Calculated properties

compound  system  method  remark  result
bare W(110)  reaction WF6 → WF5* + F*, 1.13 nm² cell  rev-vdW-DF2//r2SCAN+rVV10  r2SCAN+rVV10 missed its lab check on barriers; a lower, reacted state exists  activation barrier (from the adsorbed state) 0.08 eV
amorphous HfO2 surface bearing 6.7 OH groups per nm²  reaction O-H* + HfCl4 → O-HfCl3* + HCl at a full inhibitor layer of octylphosphonic acid (bound by OctPO3H2 + OH* → PC8H17O3* + H* + H2O; 5.0 per nm²), lateral cell area 1.19 nm², under 10 Pa of gas  transition-state theory on ωB97M-V//r2SCAN+rVV10  not checked against measurements; a surface atom is drawn up, over an unknown barrier; from a constrained structure, not a true saddle; one patch of a glass that a learned potential made; the final products' energy is unknown; the reference layer relaxed to a lower form; with estimated vibrations  log10 of the net rate per site in s⁻¹, ignoring competing reactions (150 °C) -57.6; log10 of the net rate per site in s⁻¹, ignoring competing reactions (250 °C) -46.9; log10 of the net rate per site in s⁻¹, ignoring competing reactions (350 °C) -39.5
pristine (100) surface of TiN  MoCl5 adsorbed on a full inhibitor layer of butylamine (bound by BuNH2 → C4H10N* + ½ H2; 5.6 per nm²), less one molecule per cell,, 1.78 nm² periodic slab model  rev-vdW-DF2//r2SCAN+rVV10  not checked against measurements  molecular adsorption energy (negative if bound) -2.48 eV
amorphous SiO2 surface bearing 4.1 OH groups per nm²  tetrakis(dimethylamido)molybdenum adsorbed on a full inhibitor layer of bis(dimethylamino)dimethylsilane (bound by SiMe2(NMe2)2 + H* → SiC4H12N* + C2H7N; 2.1 per nm²), less one molecule per cell,, 1.45 nm² periodic slab model  optB88-vdW//r2SCAN+rVV10  not checked against measurements; one patch of a glass that a learned potential made; the reference layer relaxed to a lower form; the slab has a lower form  molecular adsorption energy (negative if bound) -1.01 eV
bare Cu(111)  reaction HfCp(NMe2)3 → Hf(C5H5)(NMe2)2* + NMe2* (HfCp(NMe2)3 = (cyclopentadienyl)tris(dimethylamido)hafnium) at a full inhibitor layer of (dimethylamino)dimethyl(octyl)silane (bound by SiMe2(nOct)(NMe2) → SiC12H28N* + ½ H2; 1.3 per nm²), 1.48 nm² cell  optB88-vdW//r2SCAN+rVV10  not checked against measurements  reaction energy (from the separated reactants to the adsorbed products) 1.37 eV
pristine Ru(0001)  reaction CH3O3S* + H2O → MeSO3H + OH* at a full inhibitor layer of methanesulfonic acid (bound by MeSO3H → CH3SO3* + ½ H2; 5.7 per nm²), lateral cell area 1.57 nm², under 10 Pa of gas  transition-state theory on r2SCAN+rVV10  this method missed its lab check on layers' densities and losses; the reference surface relaxed to a lower form  Arrhenius activation energy of desorption of the gaseous product (250 °C) 1.09 eV; log10 of the prefactor of desorption of the gaseous product in s⁻¹ (250 °C) 16.7; log10 of the rate constant of desorption of the gaseous product in s⁻¹ (250 °C) 6.1
amorphous Al2O3 surface bearing 7.2 OH groups per nm²  reaction [C6H5N]H* + MoO2(acac)2 → [C6H5N]MoO2(acac)* + Hacac (MoO2(acac)2 = bis(acetylacetonato)dioxomolybdenum) at a full inhibitor layer of aniline (bound by aniline + OH* → C6H6N* + H2O; 4.5 per nm²), less one molecule per cell,, 1.11 nm² periodic slab model  optB88-vdW//r2SCAN+rVV10  not checked against measurements; crowded by its periodic images; one patch of a glass that a learned potential made; the slab has a lower form  activation barrier (from the adsorbed state) 1.60 eV